Simulation summary

crystal, symmetry, case, functional, average electron effective mass [mₑ]
rutile magnesium fluoride, "P42/mnm, tetragonal", at 6 GPa, GLLB-SC, 0.60